* AlNVZr$_2$ (space group #123): r2SCAN unscreened plasma frequency 3.52 eV, rms band velocity at the Fermi level 3.20 ×10⁵ m/s, resistivity–mean free path product (ρλ) 13.1 ×10⁻¹⁶ Ω m², ħω_p,min 3.07 eV, max. plasma freq. 4.27 eV, electrical resistivity times electron mean free path (ρ·λ) for transport along the best axis 8.87 ×10⁻¹⁶ Ω m²
* CuPt$_2$Rh$_2$ (space group #12): r2SCAN unscreened plasma frequency 3.95 eV, rms band velocity at the Fermi level 2.56 ×10⁵ m/s, resistivity–mean free path product (ρλ) 9.27 ×10⁻¹⁶ Ω m², ħω_p,min 3.90 eV, max. plasma freq. 4.03 eV, electrical resistivity times electron mean free path (ρ·λ) for transport along the best axis 8.95 ×10⁻¹⁶ Ω m²
* In$_{11}$Ir$_6$La$_5$ (space group #65): r2SCAN unscreened plasma frequency 2.67 eV, rms band velocity at the Fermi level 3.99 ×10⁵ m/s, resistivity–mean free path product (ρλ) 30.3 ×10⁻¹⁶ Ω m², ħω_p,min 1.30 eV, max. plasma freq. 4.05 eV, electrical resistivity times electron mean free path (ρ·λ) for transport along the best axis 14.0 ×10⁻¹⁶ Ω m²
* NiAs-type BiNi: r2SCAN unscreened plasma frequency 6.39 eV, rms band velocity at the Fermi level 6.91 ×10⁵ m/s, resistivity–mean free path product (ρλ) 9.22 ×10⁻¹⁶ Ω m², ħω_p,min 5.68 eV, max. plasma freq. 6.72 eV, electrical resistivity times electron mean free path (ρ·λ) for transport along the best axis 8.39 ×10⁻¹⁶ Ω m²
* CuGePt$_{14}$ (space group #65): r2SCAN unscreened plasma frequency 6.44 eV, rms band velocity at the Fermi level 5.23 ×10⁵ m/s, resistivity–mean free path product (ρλ) 6.86 ×10⁻¹⁶ Ω m², ħω_p,min 5.63 eV, max. plasma freq. 6.82 eV, electrical resistivity times electron mean free path (ρ·λ) for transport along the best axis 6.15 ×10⁻¹⁶ Ω m²
* YZn$_3$ (space group #63): r2SCAN unscreened plasma frequency 4.76 eV, rms band velocity at the Fermi level 6.03 ×10⁵ m/s, resistivity–mean free path product (ρλ) 14.0 ×10⁻¹⁶ Ω m², ħω_p,min 3.84 eV, max. plasma freq. 5.68 eV, electrical resistivity times electron mean free path (ρ·λ) for transport along the best axis 10.1 ×10⁻¹⁶ Ω m²
* Ag5PTe2Se4 (space group Amm2): r2SCAN+rVV10 unscreened plasma frequency 2.39 eV, rms band velocity at the Fermi level 5.95 ×10⁵ m/s, resistivity–mean free path product (ρλ) 55.2 ×10⁻¹⁶ Ω m², ħω_p,min 0.82 eV, max. plasma freq. 3.74 eV, electrical resistivity times electron mean free path (ρ·λ) for transport along the best axis 25.7 ×10⁻¹⁶ Ω m²
* Hf3Ti3In2 (space group Pmmm): r2SCAN unscreened plasma frequency 2.58 eV, rms band velocity at the Fermi level 2.74 ×10⁵ m/s, resistivity–mean free path product (ρλ) 21.5 ×10⁻¹⁶ Ω m², ħω_p,min 2.46 eV, max. plasma freq. 2.78 eV, electrical resistivity times electron mean free path (ρ·λ) for transport along the best axis 18.6 ×10⁻¹⁶ Ω m²